First-principles data

r2SCAN meta-GGA predicts that θ-CuAl2 with Mg substituted on Cu sites at the (101)[010] symmetric tilt grain boundary (one solute atom per 0.92 nm²) (remark: not checked against measurements; a lower structure of the clean boundary exists) has a lowest segregation energy, referenced to a substitutional site in bulk CuAl2 (negative values favour segregation) of -0.36 eV.